Computed values

Within GGA-PBEsol, the band of the rock of CH3 bonded to N (the highest in wavenumber of 3 such; 3 modes per cell) at the reacting site after the step HfCp(NMe2)3 → Hf(C5H5)(NMe2)2* + NMe2* on clean silicon (100) surface with p(2×2) dimer buckling (simulation cell of 1.2 nm²) (remark: not checked against measurements; the product may have lower forms; rough, from few k-points) is found to have a sum of the two in-plane components of the infrared intensity per cell of 34 km/mol.